Compound, Symmetry, System, Theory, Energy above the competing phase assemblage with the Perdew-Burke-Ernzerhof functional [meV per atom]
rhombohedral CaNb2N2 (calcium niobium nitride), R-3m, compare: mixture, PBE against the same mixture, 67